Calculated properties

CuBiO2 (P2_1/m, monoclinic) by DFT-r2SCAN -> total energy with respect to the Pma2 structure -225.9 meV/atom